- reaction Rh(C2H4)2(acac)* + O* → Rh(CH3C(O)CHC(CH2)O)(C2H4)2* + OH* on Rh(111) precovered with 7.6 O per nm², 1.57 nm² cell, acac: acetylacetonate: r2SCAN+rVV10//rev-vdW-DF2 (remark: the same calculation in rev-vdW-DF2 missed its lab check on clean surfaces' barriers; the layer has a lower arrangement that the search missed; the layer rearranges into a higher form than its reference, and a lower one may exist; the search may have missed a lower arrangement of the layer; the slab's lower magnetic state isn't used; it binds differently on the clean surface; the clean surface's cell may differ in width) transition-state destabilization relative to the clean surface, both energies referenced to the gas (positive = less stable) 1.84 eV
- the reaction MoO2Br2* → MoO2Br* + Br* on Mo(321) precovered with 10.8 O per nm², 1.11 nm² cell: optB88-vdW//rev-vdW-DF2 (remark: the same calculation in rev-vdW-DF2 missed its lab check on clean surfaces' barriers; the layer rearranges into a higher form than its reference, and a lower one may exist; the clean surface's value is doubtful) transition-state destabilization relative to the clean surface, both energies referenced to the gas (positive = less stable) 3.36 eV
- reaction CH3OH* → CH2OH* + H* on Ru(0001) precovered with 0.6 p-cymene per nm², 1.59 nm² cell, cymene: p-cymene: rev-vdW-DF2 (remark: this method missed its lab check on clean surfaces' barriers; the clean surface's cell may differ in width) transition-state destabilization relative to the clean surface, both energies referenced to the gas (positive = less stable) 0.09 eV
- the reaction Si3H8* → SiH3SiH2* + SiH3* on Si-terminated CoSi2(111) precovered with 9.0 Cl per nm², 1.12 nm² cell: rev-vdW-DF2 (remark: this method missed its lab check on clean surfaces' barriers; the surface itself rearranges; may include a further rebuilding of the surface; only an estimate, as no saddle converged; it binds differently on the clean surface) transition-state destabilization relative to the clean surface, both energies referenced to the gas (positive = less stable) 2.11 eV
- the reaction Si3H8* → SiH3SiH2SiH2* + H* on Ni/Si-terminated NiSi(111) precovered with 1.9 acac per nm², 1.54 nm² cell, acac: acetylacetonate: RPBE//rev-vdW-DF2 (remark: the clean surface's cell may differ in width; it binds differently on the clean surface) transition-state destabilization relative to the clean surface, both energies referenced to the gas (positive = less stable) 0.43 eV
- reaction Mo((CH3)3CN)2(N(CH3)2)2* → Mo(CH3C(CH2)(CH3)N)((CH3)3CN)(N(CH3)2)2* + H* on Si-terminated tetragonal MoSi2(112) precovered with 3.6 I per nm², A = 1.65 nm²: r2SCAN+rVV10//rev-vdW-DF2 (remark: the same calculation in rev-vdW-DF2 missed its lab check on clean surfaces' barriers; the barrier may be too high, as the path starts above the reactants' lowest state; it binds differently on the clean surface) transition-state destabilization relative to the clean surface, both energies referenced to the gas (positive = less stable) 0.56 eV
- dissociation of adsorbed (CH3)2NNH2 to adsorbed N(CH3)2 and NH2 on the Ir(111) surface with NH preadsorbed at a coverage of 7.8 nm⁻², A = 1.03 nm²: r2SCAN+rVV10//rev-vdW-DF2 (remark: the same calculation in rev-vdW-DF2 missed its lab check on clean surfaces' barriers; the layer has a lower arrangement that the search missed; it binds differently on the clean surface) transition-state destabilization relative to the clean surface, both energies referenced to the gas (positive = less stable) 1.54 eV
- SiH2Cl2* dissociation to SiH2Cl* + Cl* over Si-precovered, Si-terminated TaSi2(10-12) (11.8 adatoms/nm²), A = 1.53 nm²: RPBE//rev-vdW-DF2 (remark: it binds differently on the clean surface) transition-state destabilization relative to the clean surface, both energies referenced to the gas (positive = less stable) 0.86 eV
- decomposition of HCl* to Cl* and H* on the (100) surface of RuAl, Al-terminated and precovered with 5.6 Cl per nm², A = 1.07 nm²: rev-vdW-DF2 (remark: this method missed its lab check on clean surfaces' barriers; the search may have missed a lower arrangement of the layer; it binds differently on the clean surface; the clean surface's value is doubtful) transition-state destabilization relative to the clean surface, both energies referenced to the gas (positive = less stable) -0.23 eV
- Si3H8* ⟶ SiH3SiH2* + SiH3* on Ru/Si-terminated RuSi(110) with the CsCl structure and an Si areal density of 14.4 per nm², A = 0.97 nm²: RPBE//rev-vdW-DF2 (remark: the clean surface was searched harder than the layer; it binds differently on the clean surface) transition-state destabilization relative to the clean surface, both energies referenced to the gas (positive = less stable) 2.85 eV
- Co(CH2CHCH2)(CO)3* → Co(CO)3* + CH2CHCH2* over CoSi(100) terminated by Co and Si, I precoverage 5.1 nm⁻², A = 1.56 nm²: RPBE//rev-vdW-DF2 (remark: it binds differently on the clean surface) transition-state destabilization relative to the clean surface, both energies referenced to the gas (positive = less stable) 2.05 eV
- Ti(CH3)Cl3* → TiCl3* + CH3* on C54-TiSi2(111) (Si-terminated) with 3.7 N(CH3)2/nm² preadsorbed, A = 1.36 nm²: rev-vdW-DF2 (remark: this method missed its lab check on clean surfaces' barriers; the barrier may be far too high, as the path may not begin at the reactant's lowest pose; it binds differently on the clean surface) transition-state destabilization relative to the clean surface, both energies referenced to the gas (positive = less stable) 1.19 eV
- reaction TiCpCl3* → Ti(cyclo[CCHCHCHCH])Cl3* + H* on Al-terminated γ-TiAl(110) precovered with 5.8 C2H5 per nm², A = 1.37 nm²: optB88-vdW//rev-vdW-DF2 (remark: the same calculation in rev-vdW-DF2 missed its lab check on clean surfaces' barriers; the surface itself rearranges; may include a further rebuilding of the surface; it binds differently on the clean surface) transition-state destabilization relative to the clean surface, both energies referenced to the gas (positive = less stable) 1.91 eV
- Al(CH3)3* → Al(CH3)2* + CH3* over Al3Sc(111) terminated by Al and Sc, I precoverage 5.2 nm⁻², A = 1.16 nm²: rev-vdW-DF2 (remark: this method missed its lab check on clean surfaces' barriers; the layer rearranges into a higher form than its reference, and a lower one may exist; it binds differently on the clean surface) transition-state destabilization relative to the clean surface, both energies referenced to the gas (positive = less stable) 0.78 eV